First-principles data

Compound & Symmetry & Case & Method & Remark & Result \\
\hline
Cs3RbK2BiAs & P3m1 & superlattice with a 2 + 2 repeat & r²SCAN & - & E$_{f}$ -0.47 eV/atom \\
YbPdPtPb & P4/mmm & 2 + 2 superlattice & MACE-MPA-0 (machine-learned potential) & - & V/N 20.4 Å³ per atom \\
BaAg2Ge2 & I4/mmm & - & PET-MAD-S 1.6 (machine-learned potential) & - & E$_{f}$ -0.37 eV/atom \\
WC-type TaN & - & - & AM05 & - & DOS within ~0.4 eV of E$_{F}$ 0.063 states/eV per atom \\
Ti$_{2}$Pd$_{2}$SiGe & P2$_{1}$/m & periodic 2/2 multilayer & GGA-PBEsol & doubtful: the average over energy may be far from the value at the Fermi level itself, and can even change the other way & DOS within ~0.4 eV of E$_{F}$ 0.460 states/eV per atom \\
Nb$_{10}$CuAg & Cmmm & periodic 2/2 multilayer & GGA-PBEsol & - & DOS within ~0.4 eV of E$_{F}$ 0.974 states/eV per atom \\
Sb$_{2}$SSe$_{2}$ & - & atomically thin sheet, parallel bilayer, Se-on-S stacking & r2SCAN+D3(BJ) & - & bilayer binding energy 0.321 J/m² \\
Sc$_{2}$AlGaN$_{4}$ & Pm & periodic 1/1 multilayer & DFT-LDA & - & computed VBM–CBM gap 2.68 eV \\
GeSb$_{2}$Se$_{4}$ & - & atomically thin sheet, parallel bilayer, Se-on-Ge stacking & HSE & - & computed VBM–CBM gap 0.00 eV \\
Fe$_{4}$InGa & P$\bar{3}$m1 & periodic 1/1 multilayer & PET-OMat-S (machine-learned potential) & - & V/N 13.7 Å³ per atom \\
Hf$_{2}$Zr$_{2}$FeCoNi$_{2}$ & Amm2 & periodic 2/2 multilayer & GGA-PBEsol & - & DOS within ~0.4 eV of E$_{F}$ 0.858 states/eV per atom \\
BaSrAg4Al2 & C2/m & 2 + 2 superlattice & WC & doubtful: it includes the strain energy of another functional's geometry & E$_{f}$ -0.23 eV/atom \\